Within SevenNet-0 (machine-learned potential), the sodium rhodium chloride NaRhCl6 [R-3] (remark: doubtful: it relaxed to a cell whose proportions differ from the given one's by over 8%) is found to have a cell volume per atom of 26.4 Å³ per atom.

MgGa2SiN4 [I-42m] (+3% (001) biaxial strain) was studied in PET-MAD-S 1.6 (machine-learned potential), where its cell volume per atom equals 11.2 Å³ per atom.